Formula & Symmetry & Case & Functional & Remark & Result \\
\hline
Ba₂CuZnO₄ & P4/mmm, no. 123 & Ga(Zn) defect, 1-in-4 replacement & HISS & doubtful & N(E) within ~0.4 eV of EF 0.103 states/eV per atom \\
FeAl₆ & Cmcm, no. 63 & Pt(Fe) defect, 1-in-4 replacement & DFT-r2SCAN & - & energy of substitution -1.18 eV \\
Nb4Au & C2/m & (100) surface, 20.2 Å film & DFT-HSE06 & doubtful: it includes the strain energy of another functional's geometry & surface energy 3.43 J/m2 \\
CsBeCuS₂ & Cmme, no. 67 & Ga(Be) defect, 1-in-8 replacement & rVV10 & - & calculated widest DOS gap near the Fermi level EF 1.618 eV; calculated E_gap (HOMO-LUMO) 0.000 eV \\